DFT results

- Cl6 Ti1 V1 (C2/m), zirconium-on-vanadium substitution, substitution level 1/4: vdW-DF-cx net spin moment of the cell 1 μB, largest spin moment on one atom 2.337 μB
- Ca1 Ni2 O8 P2 (R-3), neutral vacant oxygen site (3-fold site), 52 atoms per supercell: DFT (PBEsol) net spin moment of the cell 0.000 μB, largest spin moment on one atom 1.568 μB
- Ca4Ti4O11 (Pm), neutral Ti vacancy (5-fold site), 38-atom cell: r2SCAN meta-GGA net spin moment of the cell 0.000 μB, largest spin moment on one atom 0.000 μB
- Fe4 La1 O12 Sr3 (Im-3m), neutral interstitial carbon, 40 atoms per supercell: DFT (PBEsol) (remark: doubtful) net spin moment of the cell 24.38 μB
- Al2 As1 In2 Sb3 (Pm), neutral vacant indium site (next to 4 Sb), 32 atoms per supercell: DFT-LDA (remark: doubtful) net spin moment of the cell 0.429 μB, largest spin moment on one atom 0.045 μB
- delafossite AgInO2 (R-3m), Zn substituting for In, 1 in 7: r²SCAN+D3(BJ)-ATM (remark: doubtful) net spin moment of the cell 0.981 μB
- Cl2 Li1 (P-1), magnesium-on-lithium substitution, substitution level 1/8: vdW-DF-cx net spin moment of the cell 0.999 μB, largest spin moment on one atom 0.371 μB
- Ge1 O6 Si2 (C2/c), vanadium-on-germanium substitution, substitution level 1/4: r2SCAN meta-GGA net spin moment of the cell 1 μB, largest spin moment on one atom 0.804 μB
- monoclinic zirconia (P21/c), bismuth-on-zirconium substitution, substitution level 1/16: EV93 net spin moment of the cell 0.997 μB, largest spin moment on one atom 0.227 μB
- N2 Rb2 Te1 (C2/c), carbon-on-nitrogen substitution, substitution level 1/12: SOGGA net spin moment of the cell 1 μB, largest spin moment on one atom 0.084 μB
- Mg2HfSnO6 (R3), neutral Sn vacancy, 40-atom cell: MS-PBEl net spin moment of the cell 4 μB, largest spin moment on one atom 0.634 μB
- Ge2 N4 Sn1 (I-42d), bismuth-on-tin substitution, substitution level 1/4: DFT (PBEsol) (remark: doubtful: the moment doesn't fit the electron count, so bands are partly filled on this k-mesh) net spin moment of the cell 0.778 μB, largest spin moment on one atom 0.121 μB
- Cd1 Hg3 Se4 (I-42m), bismuth-on-selenium substitution, substitution level 1/16: DFT (PBEsol) (remark: doubtful: the moment doesn't fit the electron count, so bands are partly filled on this k-mesh) net spin moment of the cell 0.749 μB, largest spin moment on one atom 0.170 μB
- MgCd2Se3 (Cm), P substituting for Se (site 2 of 6), 1 in 12: PBEsol+D3 (remark: doubtful: the moment doesn't fit the electron count, so bands are partly filled on this k-mesh) net spin moment of the cell 0.556 μB, largest spin moment on one atom 0.219 μB
- titanium monosulfide (P63/mmc), iron-on-titanium substitution, substitution level 1/18: HSE06 hybrid DFT (remark: doubtful: the cells may be in different spin or electronic states, so their differences needn't come from the stated change) net spin moment of the cell 5.366 μB
- F1 O4 P1 V1 (C2/c), neutral vacant phosphorus site, 28 atoms per supercell: r²SCAN+D3(BJ) net spin moment of the cell 1 μB, largest spin moment on one atom 0.167 μB